Calculated properties

LiNbO3(11−20) (lithium niobate type) covered by Pb(001) by r2SCAN+rVV10 (remark: this method failed a lab check: a work of adhesion's change between two substrates) => W_sep 0.370 J m⁻², W_ad (capped at 2γ_metal) 0.366 J m⁻², wetting angle θ 102 deg
cubic CaS(100) on tetragonal LaCuOS(001) by r2SCAN+rVV10 => W_sep 1.40 J m⁻², shortest nearest-neighbor distance across the interface 2.26 angstrom, potential step due to the interface dipole -0.691 eV
tetragonal AlGaAs2(112) [zincblende (110)] on hexagonal ZnO(11-20) by r2SCAN+rVV10 => W_sep 1.20 J m⁻², shortest nearest-neighbor distance across the interface 1.77 angstrom, potential step due to the interface dipole 0.153 eV
Pnma CaTiO3(100) on R3c LiTaO3(11-20) by r2SCAN+rVV10 => W_sep 2.70 J m⁻², shortest nearest-neighbor distance across the interface 2.02 angstrom, potential step due to the interface dipole -1.27 eV
hexagonal Ti(0001) on tetragonal HfO2(001) by r2SCAN+rVV10 (remark: this method failed a lab check: work of separation) => W_sep 3.23 J m⁻²
cubic LaSe(100) on cubic Au(100) by r2SCAN+rVV10 => W_sep 1.91 J m⁻², shortest nearest-neighbor distance across the interface 2.91 angstrom, work function difference (film minus the substrate) -2.81 eV
VC(001) (rock salt type) covered by Li(110) by r2SCAN+rVV10 => W_sep 2.16 J m⁻², W_ad (capped at 2γ_metal) 1.10 J m⁻², wetting angle θ 0 deg, interfacial separation 2.06 angstrom
orthorhombic Sr3Sn2O7(100) on cubic GaAs(110), coincidence cell 2 by r2SCAN+rVV10 => W_sep 0.467 J m⁻², shortest nearest-neighbor distance across the interface 1.91 angstrom, potential step due to the interface dipole -1.99 eV
Fm-3m Au(100) on P4/nmm BiOI(001) by r2SCAN+rVV10 (remark: this method failed a lab check: work of separation) => W_sep 0.483 J m⁻²
cubic Pt(100) on cubic BaO(100) by r2SCAN+rVV10 (remark: this method failed a lab check: work of separation) => W_sep 1.37 J m⁻²
Fm-3m Pt(100) on Pc Ag2ZnSiO4(010) by r2SCAN+rVV10 (remark: this method failed a lab check: work of separation) => W_sep 1.86 J m⁻²
P4/mmm FeNi(100) on Fm-3m Mg2Sn(110), fit 2 by r2SCAN+rVV10 (remark: this method failed a lab check: work of separation) => W_sep 2.53 J m⁻²
hexagonal CdS(11-20) on orthorhombic RbO(001) by r2SCAN+rVV10 => W_sep 0.318 J m⁻², shortest nearest-neighbor distance across the interface 3.45 angstrom, potential step due to the interface dipole 2.48 eV
P4/mbm Nb3B2(100) on Fm-3m Cu(100), fit 4 by r2SCAN+rVV10 => W_sep 3.77 J m⁻², shortest nearest-neighbor distance across the interface 2.04 angstrom, work function difference (film minus the substrate) -0.572 eV
Pm-3m PdCu3(110) on Cm ScAl3N4(010) [wurtzite (11-20)] by r2SCAN+rVV10 (remark: this method failed a lab check: work of separation) => W_sep 2.01 J m⁻²
cubic BaF2(110) on orthorhombic Ca2Si(011) by r2SCAN+rVV10 => W_sep 1.03 J m⁻², shortest nearest-neighbor distance across the interface 2.28 angstrom, potential step due to the interface dipole -1.94 eV
orthorhombic Pd3B(110) on hexagonal Ru(10-11), coincidence cell 3 by r2SCAN+rVV10 => W_sep 4.38 J m⁻², shortest nearest-neighbor distance across the interface 2.16 angstrom, work function difference (film minus the substrate) -0.137 eV
P4/mbm Mo3B2(100) on Fm-3m Cu(111), fit 2 by r2SCAN+rVV10 => W_sep 3.74 J m⁻², shortest nearest-neighbor distance across the interface 2.07 angstrom, work function difference (film minus the substrate) -0.419 eV
hexagonal AlN(10-10) on cubic CsF(100) by r2SCAN+rVV10 => W_sep 1.04 J m⁻², shortest nearest-neighbor distance across the interface 1.76 angstrom, potential step due to the interface dipole 3.23 eV
cubic Au(100) on rhombohedral AgScO2(01-12) by r2SCAN+rVV10 (remark: this method failed a lab check: work of separation) => W_sep 1.10 J m⁻²
cubic KTaO3(110) on monoclinic Pb2O3(100) by r2SCAN+rVV10 => W_sep 0.793 J m⁻², shortest nearest-neighbor distance across the interface 2.40 angstrom, potential step due to the interface dipole 0.0839 eV
P63/mmc Cd(0001) on Ima2 Ca2Ga2O5(010) by r2SCAN+rVV10 (remark: this method failed a lab check: work of separation) => W_sep 0.770 J m⁻²
rhombohedral KErTe2(11-20) on hexagonal MoTe2(0001) by r2SCAN+rVV10 => W_sep 0.272 J m⁻², shortest nearest-neighbor distance across the interface 3.46 angstrom, potential step due to the interface dipole -0.144 eV
Fm-3m Rb2PtCl6(111) on R-3m Ba3As2O8(0001) by r2SCAN+rVV10 => W_sep 0.336 J m⁻², shortest nearest-neighbor distance across the interface 3.03 angstrom, potential step due to the interface dipole 0.429 eV
cubic Nb3Ge(100) on tetragonal Hf3Ge2(100) by r2SCAN+rVV10 => W_sep 4.10 J m⁻², shortest nearest-neighbor distance across the interface 2.58 angstrom, work function difference (film minus the substrate) 0.261 eV
orthorhombic BaI2(001) on orthorhombic AlGaN2(010) [wurtzite (10-10)], coincidence cell 3 by r2SCAN+rVV10 => W_sep 0.626 J m⁻², shortest nearest-neighbor distance across the interface 2.71 angstrom, potential step due to the interface dipole -1.32 eV
hexagonal TaGe2(10-10) on orthorhombic YSi(001), coincidence cell 3 by r2SCAN+rVV10 => W_sep 2.32 J m⁻², shortest nearest-neighbor distance across the interface 2.46 angstrom, work function difference (film minus the substrate) 0.826 eV
tetragonal CuInSe2(101) on hexagonal MoSe2(0001) by r2SCAN+rVV10 => W_sep 0.226 J m⁻², shortest nearest-neighbor distance across the interface 2.49 angstrom, potential step due to the interface dipole 0.230 eV
tetragonal CuAlS2(110) on rhombohedral LaAlO3(11-20) by r2SCAN+rVV10 => W_sep 1.68 J m⁻², shortest nearest-neighbor distance across the interface 1.87 angstrom, potential step due to the interface dipole 1.51 eV
cubic V(110) on InSe(0001) [P63/mmc] by r2SCAN+rVV10 (remark: this method failed a lab check: work of separation) => W_sep 2.08 J m⁻²
trigonal Rb2PtC2(10-10) on cubic Si(110), coincidence cell 3 by r2SCAN+rVV10 => W_sep 0.454 J m⁻², shortest nearest-neighbor distance across the interface 3.47 angstrom, potential step due to the interface dipole -3.20 eV
Fm-3m SrO(100) on F-43m CdS(100) by r2SCAN+rVV10 => W_sep 0.808 J m⁻², shortest nearest-neighbor distance across the interface 2.19 angstrom, potential step due to the interface dipole -1.78 eV